Calculated properties

* Sc4In3N7 (Imm2), Al substituting for In (site 3 of 3), 1 in 6: DFT (r2SCAN) lattice constant a 3.207 Å, lattice constant b 4.542 Å, lattice constant c 22.34 Å, mean distance from the doped site to its 6 nearest neighbours 2.146 Å, change in volume per atom -2.572 %
* cubic niobium-tin, In substitutional on Sn, substituted fraction x = 1/8: DFT (r2SCAN) lattice constant a 5.303 Å, mean distance from the doped site to its 12 nearest neighbours 2.975 Å, change in volume per atom 0.033 %
* Mg15Co (P-6m2), Zn substituting for Mg (site 5 of 5), 1 in 45: DFT (r2SCAN) lattice constant a 6.257 Å, lattice constant c 10.07 Å, mean distance from the doped site to its 12 nearest neighbours 3.049 Å
* MgCd3Hg3S7 (No. 1), Cu substitutional on Cd (site 1 of 3), substituted fraction x = 1/6: DFT (r2SCAN) lattice constant a 4.102 Å, lattice constant b 9.242 Å, lattice constant c 10.05 Å, mean distance from the doped site to its 4 nearest neighbours 2.310 Å, change in volume per atom -2.687 %
* ScFe6Ga6 (C2/m): DFT (r2SCAN) lattice constant a 9.803 Å, lattice constant b 8.562 Å, lattice constant c 4.972 Å
* Ni5Sn (No. 155): DFT (PBEsol) lattice constant a 4.412 Å, lattice constant c 12.55 Å
* ordered HfSe1.25Te0.75 (No. 156), P substitutional on Se (site 3 of 5), substituted fraction x = 1/15: r2SCAN+D3(BJ) lattice constant a 3.807 Å, lattice constant c 25.75 Å, mean distance from the doped site to its 3 nearest neighbours 2.503 Å, change in volume per atom -0.805 %
* Ta2WMoS8 (P-6m2): r2SCAN+D3(BJ) lattice constant a 3.246 Å, lattice constant c 24.55 Å
* Ba4PdP2 (I-42d): DFT (r2SCAN) lattice constant a 9.793 Å, lattice constant c 9.806 Å
* MgLa2Pd3As4 (No. 21), Zn substitutional on Pd (4-fold site), substituted fraction x = 1/9: DFT (r2SCAN) lattice constant a 6.286 Å, lattice constant b 6.263 Å, lattice constant c 10.44 Å, mean distance from the doped site to its 4 nearest neighbours 2.592 Å, change in volume per atom 1.117 %
* Nb2Ni7 (C2/m): DFT (r2SCAN) lattice constant a 4.538 Å, lattice constant b 7.999 Å, lattice constant c 6.170 Å, β of the conventional cell 107.2 °
* KRhTe2 (No. 166): DFT (r2SCAN) lattice constant a 4.108 Å, lattice constant c 23.14 Å
* delta′-strontium metasilicate, H substitutional on O (site 3 of 6), substituted fraction x = 1/24: hybrid DFT (HSE06) lattice constant a 7.543 Å, lattice constant b 6.091 Å, lattice constant c 13.53 Å, mean distance from the doped site to its 2 nearest neighbours 1.961 Å, change in volume per atom 0.953 %
* Sc6Te3SeS2 (No. 12), Cl substitutional on S, Cl doping level: 16.7%: DFT (r2SCAN) lattice constant a 6.823 Å, lattice constant b 11.82 Å, lattice constant c 6.926 Å, mean distance from the doped site to its 6 nearest neighbours 2.826 Å, change in volume per atom 0.963 %
* YSc5InN7 (No. 160), Ti substitutional on Sc (site 2 of 5), substituted fraction x = 1/15: DFT (r2SCAN) lattice constant a 3.235 Å, lattice constant c 55.11 Å, mean distance from the doped site to its 6 nearest neighbours 2.182 Å, change in volume per atom -1.025 %
* rhombohedral La2MnNiO6 (No. 148): DFT (r2SCAN) lattice constant a 5.505 Å, lattice constant c 13.20 Å